Calculated properties

DFT-r2SCAN gives the FeSi-type RuGe(2 1 0) surface a surface energy γ of 1.80 J m⁻². DFT-HSE06 predicts that InTi3N2 (P63/mmc) has a calculated energy band gap of 0.00 eV. DFT-r2SCAN predicts that the NaCl-type indium arsenide(3 1 1) surface has a surface energy γ of 0.47 J m⁻². As measured, InAs (F-43m) has a surface energy of 0.43 J/m² (single crystal, (110) face, indentation). DFT-r2SCAN gives MgNbFe4 (F-43m) a mean atomic volume of 13.5 Å^3/atom. DFT-HSE06 gives Pb7Ni8AlI8O48 (P1) (remark: the magnetic order is undecided) a largest site-resolved magnetic moment of 1.71 μ_B, a J_s of 0.09 T and an energy change from FM to the most stable non-FM ordering of 0.0 meV per magnetic atom. DFT-r2SCAN predicts that the (20-1) surface of Zr2RhGe2 (C2/m) has a vacuum work function of 3.68 eV. DFT-r2SCAN predicts that Cu2MgIn2S5 (C2221) has a mean atomic volume of 21.4 Å^3/atom. DFT-r2SCAN predicts that the orthorhombic yttrium chromite(1 0 0) surface (remark: on (100), next to Cr, O and Y) has an E_ads(dissociated H2, adjacent fragments, r2SCAN) of -0.97 eV.